1. non-crystalline SiO2 with 4.1 surface OH groups per square nanometer, reaction O-H* + CoCp(CO)2 → O-Co(CO)2* + CpH (CoCp(CO)2 = dicarbonyl(cyclopentadienyl)cobalt) at a full inhibitor layer of acetic acid (bound by AcOH + OH* → C2H3O2* + H2O; 3.4 per nm²), A = 1.45 nm², P = 10 Pa: transition-state theory on ωB97M-V//r2SCAN+rVV10 (remark: not checked against measurements; from a constrained structure, not a true saddle; one patch of a glass that a learned potential made; the slab has a lower form; with estimated vibrations) log10 of the rate constant of the reaction from the adsorbed state in s⁻¹ (250 °C) -16.7
2. bare W(110) surface, reaction [C6H13S]* + Hf(NMe2)4 → NMe2* + [C6H13S]Hf(NMe2)3 (Hf(NMe2)4 = tetrakis(dimethylamido)hafnium) at a full inhibitor layer of hexanethiol (bound by HexSH → C6H13S* + ½ H2; 6.1 per nm²), A = 1.48 nm², P = 10 Pa: transition-state theory on optB88-vdW//r2SCAN+rVV10 (remark: not checked against measurements; from a constrained structure, not a true saddle; with estimated vibrations) log10 of the rate constant of the reaction from the adsorbed state in s⁻¹ (250 °C) -106.2
3. surface-hydroxylated (-111)-oriented monoclinic HfO2 carrying 2.3 terminally bound and 2.3 bridged OH per nm², reaction O-H* + HfCl4 → O-HfCl3* + HCl at a full inhibitor layer of aniline (bound by aniline + OH* → C6H6N* + H2O; 4.6 per nm²), less one molecule per cell,, A = 1.31 nm², P = 10 Pa: transition-state theory on rev-vdW-DF2//r2SCAN+rVV10 (remark: not checked against measurements; with estimated vibrations) log10 of the rate constant of the reaction from the adsorbed state in s⁻¹ (250 °C) 3.0
4. bare Ru(0001) surface, reaction CoCp2 → Co(C5H5)* + C5H5* (CoCp2 = bis(cyclopentadienyl)cobalt) at a full inhibitor layer of bis(dimethylamino)dimethylsilane (bound by SiMe2(NMe2)2 → SiC6H17N2* + ½ H2; 1.9 per nm²), A = 1.57 nm², P = 10 Pa: transition-state theory on optB88-vdW//r2SCAN+rVV10 (remark: not checked against measurements; from a constrained structure, not a true saddle; the inhibitors move aside, over an unknown barrier; with estimated vibrations) log10 of the rate constant of the reaction from the adsorbed state in s⁻¹ (250 °C) 0.1
5. clean (100)-oriented TiN surface, reaction Co(CO)3(NO) → Co(CO)3* + NO* at a full inhibitor layer of butanethiol (bound by BuSH → C4H9S* + ½ H2; 5.6 per nm²), A = 1.78 nm², P = 10 Pa: transition-state theory on rev-vdW-DF2//r2SCAN+rVV10 (remark: not checked against measurements; from a constrained structure, not a true saddle; its electronic state is in doubt; other bonds change too; the inhibitors move aside, over an unknown barrier; the reference layer relaxed to a lower form; the top is only an upper limit; the top may be a constrained point on the way into the layer; with estimated vibrations) log10 of the rate constant of the reaction from the adsorbed state in s⁻¹ (250 °C) -16.8